Calculated properties

Within HSE06, Sc on Hf's site next to interstitial Li in monoclinic HfO2 [P21/c] (charge +1, spin 1/2, about C1 symmetry, nucleus: Hf with 7 O at 2.03 to 2.27 Å, 2.27 Å from the atom with the most spin) is found to have a net spin on the atom (in its Voronoi cell) of -0.009 electrons, a net p spin on the atom (in its PAW sphere) of -0.001 electrons and a net d spin on the atom (in its PAW sphere) of -0.009 electrons.